First-principles data

[HSE] tetragonal BiMg₈ in I4/mmm, tetragonal, (101) facet, 12.1 Å film (remark: doubtful: it includes the strain energy of another functional's geometry): surface energy γ = 0.7 J/m2
[r²SCAN] tetragonal Ca₂InMg₃Zn₈ in P4̄m2, tetragonal (remark: doubtful): N(E) within ~0.4 eV of EF = 0.272 states/eV per atom